Task: estimate the r2SCAN+rVV10 result for the reaction Si-H* + SiCl4 → Si-Cl* + SiHCl3 on Si(100)-(2×1), with one H on each dimer atom (1.18 nm² cell).
Answer: length of the new Si-Cl bond in the product 2.08 Å

Q: What does r2SCAN+rVV10 give for the etch step (*O)3Si(CF3) + HCl(g) → (*O)3SiCl + CHF3(g) (HCl replacing CF3) on OH-terminated SiO2(101) (α-cristobalite, single silanols, 4.9 OH nm⁻²) (1.63 nm² surface cell)?
A: The length of the newly formed Si–Cl bond in the product is 2.04 Å.